First-principles data

Calculations on F substituting for O (site 2 of 6) in Hf2ZrTiO8 (space group Pmm2) (1 in 16) with r2SCAN meta-GGA yield a net spin moment of the cell of 1 μB and a largest spin moment on one atom of 0.783 μB.
With DFT (PBE), we obtain for substitutional iron on the molybdenum site (Fe_{Mo}) (next to 6 Se) in ordered W0.5Mo0.5Se1.5Te0.5 (space group P3m1) (1 in every 6 substituted) a net spin moment of the cell of 0.000 μB and a largest spin moment on one atom of 0.000 μB.
With DFT-LDA, we obtain for As substituting for Se in wurtzite ZnSe (space group P63mc) (under +2% of biaxial strain in the (0001) plane, 1 in 18) (remark: doubtful) a net spin moment of the cell of 0.001 μB and a largest spin moment on one atom of 0.000 μB.
Calculations on a neutral S vacancy (site 4 of 4) in Sn4S5Se2Te (space group Cm) (24-atom cell) with DFT (PBE) (remark: doubtful) yield a net spin moment of the cell of 0.104 μB and a largest spin moment on one atom of 0.016 μB.